DFT results

When famatinite Cu₃SbS₄ in I-42m is calculated with r2SCAN, the calculated energy gap is 0.0 eV. In the lab, it shows a band gap of 0.74 eV (famatinite, 298 K).
When NdTi₂Co₁₀ in Immm is calculated with PBE, the a is 4.688 angstrom, the b lattice parameter is 8.391 angstrom and the c-axis length is 8.559 angstrom.
When La₂LuFeO₆ in P4/mmm (at 5 GPa) is calculated with r2SCAN, the calculated energy gap is 0.0 eV.
When Cd₂SeTe in P3m1 (-1.5% biaxial strain in the (0001) plane) is calculated with bond-order (force field), the mean atomic volume is 30 Å^3/atom.